transition state for diffusion of B into the Mo/Si-terminated tetragonal MoSi2(110) surface, B coverage 1.9 × 10¹⁴ cm⁻², lowest-energy adsorption site ↔ lowest-energy subsurface site no deeper than 2.15 Å / rev-vdW-DF2 (remark: the highest saddle may be that of a move along the surface; the saddle leads to a state with a displaced host atom) / greatest distance moved by a host atom: 0.94 angstrom / host strain energy E$_{strain}$: 1.20 eV